Relaxed structures from a DFT study of these cases:
- tris(tert-butoxy)(hydroxy)silane adsorbed on a full inhibitor layer of aniline (bound by aniline → C6H6N* + ½ H2; 2.7 per nm²) on bare W(110)
- the reaction [C6H6N]* + Si(OH)(OtBu)3 → OH* + [C6H6N]Si(OtBu)3* (Si(OH)(OtBu)3 = tris(tert-butoxy)(hydroxy)silane) at a full inhibitor layer of aniline (bound by aniline → C6H6N* + ½ H2; 2.7 per nm²) on bare W(110)
- the reaction Si(OH)(OtBu)3 → Si(OtBu)3* + OH* (Si(OH)(OtBu)3 = tris(tert-butoxy)(hydroxy)silane) at a full inhibitor layer of aniline (bound by aniline → C6H6N* + ½ H2; 2.7 per nm²) on bare W(110)
- the reaction Si(OH)(OtBu)3 → Si(OH)(OtBu)2* + OtBu* (Si(OH)(OtBu)3 = tris(tert-butoxy)(hydroxy)silane) at a full inhibitor layer of aniline (bound by aniline → C6H6N* + ½ H2; 2.7 per nm²) on bare W(110)
- tris(tert-butoxy)(hydroxy)silane adsorbed on a full inhibitor layer of aniline (bound by aniline → C6H6N* + ½ H2; 2.7 per nm²), less one molecule per cell, on bare W(110)
- the reaction [C6H6N]* + Si(OH)(OtBu)3 → OH* + [C6H6N]Si(OtBu)3* (Si(OH)(OtBu)3 = tris(tert-butoxy)(hydroxy)silane) at a full inhibitor layer of aniline (bound by aniline → C6H6N* + ½ H2; 2.7 per nm²), less one molecule per cell, on bare W(110)
- the reaction Si(OH)(OtBu)3 → Si(OH)(OtBu)2* + OtBu* (Si(OH)(OtBu)3 = tris(tert-butoxy)(hydroxy)silane) at a full inhibitor layer of aniline (bound by aniline → C6H6N* + ½ H2; 2.7 per nm²), less one molecule per cell, on bare W(110)
- the reaction Si(OH)(OtBu)3 → Si(OtBu)3* + OH* (Si(OH)(OtBu)3 = tris(tert-butoxy)(hydroxy)silane) at a full inhibitor layer of aniline (bound by aniline → C6H6N* + ½ H2; 2.7 per nm²), less one molecule per cell, on bare W(110)

They can include metastable forms and reference structures, such as a clean host or a free molecule. Learned potentials proposed many of the starting structures, and made any amorphous part.

A slab (C30H46N3O4SiW84), relaxed in r2SCAN+rVV10 with the first 42 atoms held:
168
Lattice="12.9382 0 0 -5.9863 11.47 0 0 0 27.5" pbc="T T F"
W 3.862 0.273 6
W 11.586 0.819 6
W 6.373 1.365 6
W 1.159 1.912 6
W 8.883 2.458 6
W 3.669 3.004 6
W -1.545 3.55 6
W 6.179 4.096 6
W 0.965 4.643 6
W 8.69 5.189 6
W 3.476 5.735 6
W -1.738 6.281 6
W 5.986 6.827 6
W 0.772 7.374 6
W 8.497 7.92 6
W 3.283 8.466 6
W -1.931 9.012 6
W 5.793 9.558 6
W 0.579 10.104 6
W -4.635 10.651 6
W 3.09 11.197 6
W 0 0 8.235
W 7.724 0.546 8.235
W 2.51 1.092 8.235
W 10.235 1.639 8.235
W 5.021 2.185 8.235
W -0.193 2.731 8.235
W 7.531 3.277 8.235
W 2.317 3.823 8.235
W 10.042 4.37 8.235
W 4.828 4.916 8.235
W -0.386 5.462 8.235
W 7.338 6.008 8.235
W 2.124 6.554 8.235
W -3.09 7.101 8.235
W 4.635 7.647 8.235
W -0.579 8.193 8.235
W 7.145 8.739 8.235
W 1.931 9.285 8.235
W -3.283 9.832 8.235
W 4.441 10.378 8.235
W -0.772 10.924 8.235
W 3.29 8.451 10.435
W 0.591 10.1 10.422
W 3.113 11.165 10.421
W 3.867 0.275 10.453
W 11.593 0.848 10.451
W 6.352 1.36 10.459
W 1.143 1.916 10.525
W 8.881 2.455 10.463
W 3.641 3.003 10.477
W -1.526 3.596 10.497
W 6.207 4.078 10.47
W 0.958 4.64 10.509
W 8.692 5.174 10.467
W 3.466 5.744 10.473
W -1.753 6.295 10.46
W 6 6.818 10.47
W 0.741 7.367 10.472
W 8.485 7.923 10.483
W -1.93 9.033 10.479
W 5.808 9.554 10.514
W -4.623 10.668 10.511
W 7.837 0.518 12.59
W 10.217 1.686 12.573
W 9.995 4.391 12.603
W 4.873 4.855 12.624
W 2.11 6.554 12.607
W -3.113 7.127 12.61
W -0.626 8.235 12.611
W -3.281 9.808 12.623
W 4.419 10.43 12.581
W 5.049 2.148 12.653
W -0.232 2.822 12.738
W 7.532 3.251 12.715
W 2.332 3.847 12.734
W 7.361 6.007 12.721
W 4.63 7.624 12.713
W 7.077 8.74 12.724
W 1.936 9.219 12.664
W -0.676 10.923 12.704
W 12.827 0.012 12.782
W 2.628 1.129 12.76
W -0.447 5.546 12.888
N 2.643 5.47 14.347
N 6.271 2.068 14.382
C 6.627 0.66 14.547
C 4.003 5.928 14.585
C -3.656 11.008 14.588
C 8.05 0.412 14.748
C 0.17 9.69 14.652
C 2.518 10.488 14.671
C -5.078 10.58 14.714
C 0.344 1.516 14.755
C 1.756 1.918 14.817
C 4.985 4.885 14.81
O -0.227 5.642 14.802
C 5.729 7.694 14.847
C 1.598 9.386 14.825
C -0.35 11.063 14.821
H 11.435 2.343 14.93
C 6.389 5.284 14.877
C 6.773 6.661 14.908
C 4.329 7.316 14.875
H -2.917 10.237 14.873
C -0.057 0.151 14.982
C 2.726 0.892 14.952
H -0.495 8.903 15.039
H 3.549 10.325 15.018
N -0.522 2.601 15.106
H 2.007 5.45 15.145
H 7.7 9.62 15.202
H 8.646 1.136 15.292
H 6.085 2.562 15.256
H 1.966 2.892 15.253
H 4.651 3.99 15.326
H 7.088 4.573 15.308
H 5.948 8.637 15.34
H 3.67 1.107 15.427
H -1.02 5.663 15.353
H 7.687 6.919 15.423
H 3.606 7.958 15.358
H 1.856 8.538 15.448
H 5.961 11.425 15.485
H -1.134 11.22 15.554
H 9.187 3.263 15.736
H 9.393 5.726 15.832
H 1.146 6.556 16.618
Si -0.45 3.247 16.767
C 9.195 3.206 16.832
O -1.616 4.369 16.881
H 3.319 5.215 16.922
C 9.384 5.696 16.927
O 0.997 3.918 17.04
H 9.641 2.259 17.144
H 8.159 3.227 17.18
H 1.335 0.522 17.261
H 8.355 5.802 17.273
H -2.968 6.536 17.307
H 6.142 10.762 17.311
C 9.972 4.381 17.404
C 0.909 6.285 17.647
O -0.841 2.027 17.765
H -0.176 6.306 17.752
C 2.979 4.893 17.905
C 1.461 4.909 18
H 3.357 3.885 18.089
C 1.179 0.775 18.311
H 1.342 7.031 18.316
C 5.869 11.167 18.283
H 4.796 11.37 18.298
H 1.748 1.678 18.535
C -0.303 0.972 18.592
H 3.409 5.568 18.648
C 10.024 4.331 18.924
H -4.417 11.428 18.921
H 6.087 10.407 19.036
H 10.494 3.407 19.262
H 9.014 4.379 19.335
H -2.348 5.181 19.311
C 1.027 4.523 19.405
H -0.059 4.431 19.468
H 1.482 3.579 19.704
C -0.555 1.348 20.049
H 1.344 5.291 20.113
H 11.312 1.445 20.233
H -0.071 2.286 20.31
H -0.168 0.566 20.705
